Computed values

- Mo-Cr-Co compound MoCrCo2 [P4/mmm]: DFT (r2SCAN) second-order elastic constant C11 227 GPa, second-order elastic constant C12 107 GPa, second-order elastic constant C13 156 GPa, second-order elastic constant C33 339 GPa, second-order elastic constant C44 162 GPa, second-order elastic constant C66 119 GPa
- barium indium arsenide (BaInAs) [Pnma]: r2SCAN+rVV10 second-order elastic constant C44 23.4 GPa, second-order elastic constant C55 25.1 GPa, second-order elastic constant C66 30.3 GPa